Computed values

formula; space group; case; method; result
AlBNSb; P3m1, #156; under 2 GPa pressure; r²SCAN+rVV10; near-Fermi-level density of states (DOS, window half-width ≈ 0.4 eV) 0.145 states/eV per atom
PtSi₄; Ccce, #68; -; WC; near-Fermi-level density of states (DOS, window half-width ≈ 0.2 eV) 0.113 states/eV per atom